Simulation summary

When tetragonal LiNaK₂Te₂ [P4̄m2, tetragonal] is calculated with HSE06 hybrid DFT, the calculated band gap Eg is 3.12 eV.
We ran r2SCAN meta-GGA on monoclinic CoZr₂Si₂ [C2/m, monoclinic] (uniaxial strain ε = -1% along [100]) and found that its maximum distance from Si to its first-shell neighbors is 2.861 angstrom and its average lateral strain is 0.265 %.
We ran PET-OMat-S+D3(BJ) (machine-learned potential) on monoclinic PbK₂SeTe [P2₁/m, monoclinic] and found that its formation enthalpy is -0.82 eV/atom.
When cubic Mn [Fm3̄m, cubic] is calculated with HSE06 hybrid DFT, the calculated band gap Eg is 0.00 eV. In experiments on Mn (phase not stated), the band gap is 0 eV (a metal, no gap).